formula, system, method, remark, ¹⁷O quadrupole coupling constant (C_Q) [MHz]
InGaZnO4 with an amorphous structure, "O atom (bonded to 3 In and 1 Ga; 2.67 Å from the defect) at an O vacancy (charge 0; the missing O was bonded to 3 In and 1 Ga; nearest metals In at 1.8 Å, In at 2.0 Å, In at 2.2 Å, Ga at 2.4 Å and Ga at 3.3 Å)", LAK on r2SCAN geometries, such values missed their lab check; a learned potential made the glass, -2.01